Simulation summary

Crystal  Space group  Theory  Result
C11H12O7S  P21/m  r2SCAN+rVV10  calculated least direct gap 3.53 eV
monoclinic BiMnS2Br  C2/m  HSE06 hybrid DFT  calculated least direct gap 2.61 eV; calculated band gap with spin-orbit coupling 1.93 eV
CsScP2Se4S3  C2  HSE06 hybrid DFT  calculated least direct gap 2.50 eV; calculated band gap with spin-orbit coupling 2.43 eV
V6O7F5  P1  HSE06 hybrid DFT  calculated least direct gap 1.65 eV
monoclinic RbLiCd3O4  Cm  HSE06 hybrid DFT  calculated least direct gap 2.10 eV; calculated band gap with spin-orbit coupling 2.10 eV
triclinic C12H8Cl2FeO4S8  P-1  HSE06 hybrid DFT  calculated least direct gap 0.66 eV
hexagonal AlRhO3  P6_3/mmc  HSE06 hybrid DFT  calculated least direct gap 3.85 eV; calculated band gap with spin-orbit coupling 3.84 eV
Cs2HgGeTe4  I-42m  HSE06 hybrid DFT  calculated least direct gap 1.61 eV; calculated band gap with spin-orbit coupling 0.91 eV; calculated least direct gap with spin-orbit coupling 1.55 eV
trigonal KCdCrCl6  P-31c  HSE06 hybrid DFT  calculated least direct gap 4.23 eV
tetragonal Ca8AuP5  I-4  HSE06 hybrid DFT  calculated least direct gap 1.86 eV; calculated band gap with spin-orbit coupling 1.42 eV; calculated least direct gap with spin-orbit coupling 1.61 eV
SrTi3(BO3)4  C2  HSE06 hybrid DFT  calculated least direct gap 1.58 eV
HgCd2Se3  Cc  HSE06 hybrid DFT  calculated least direct gap 0.93 eV; calculated band gap with spin-orbit coupling 0.81 eV; calculated least direct gap with spin-orbit coupling 0.81 eV
C2H18F6N8O2Si  P-1  HSE06 hybrid DFT  calculated least direct gap 6.91 eV; calculated band gap with spin-orbit coupling 6.83 eV
FeGeO3 clinopyroxene  -  HSE06 hybrid DFT  calculated least direct gap 1.73 eV
orthorhombic Ag2ScCl5  Cmcm  HSE06 hybrid DFT  calculated least direct gap 4.33 eV; calculated band gap with spin-orbit coupling 4.03 eV
cubic PuGeF6  Fm-3m  HSE06 hybrid DFT  calculated least direct gap 2.79 eV
hexagonal YTa7O19  P-6c2  HSE06 hybrid DFT  calculated least direct gap 4.83 eV; calculated band gap with spin-orbit coupling 4.65 eV; calculated least direct gap with spin-orbit coupling 4.74 eV
monoclinic K2Ag2NpS4  C2/m  HSE06 hybrid DFT  calculated least direct gap 1.96 eV
monoclinic SrCa5O6  C2/m  GW (G0W0 from r2SCAN)  calculated least direct gap 6.61 eV; quasiparticle weight at valence top 0.77; quasiparticle weight at conduction bottom 0.84; calculated band gap with spin-orbit coupling 6.28 eV; calculated least direct gap with spin-orbit coupling 6.61 eV
cubic HgThF6  Fm-3m  HSE06 hybrid DFT  calculated least direct gap 6.21 eV; calculated band gap with spin-orbit coupling 5.39 eV; calculated least direct gap with spin-orbit coupling 6.03 eV
monoclinic TlCuGaF6  C2  HSE06 hybrid DFT  calculated least direct gap 4.15 eV; calculated band gap with spin-orbit coupling 4.11 eV
orthorhombic Sr2SnS3  Immm  HSE06 hybrid DFT  calculated least direct gap 2.19 eV; calculated band gap with spin-orbit coupling 2.02 eV; calculated least direct gap with spin-orbit coupling 2.12 eV
tetragonal NaAgIn2S4  I-4  HSE06 hybrid DFT  calculated least direct gap 2.22 eV; calculated band gap with spin-orbit coupling 2.22 eV
trigonal MgHgUI6  P312  r2SCAN+rVV10  calculated least direct gap 0.61 eV; calculated band gap with spin-orbit coupling 0.51 eV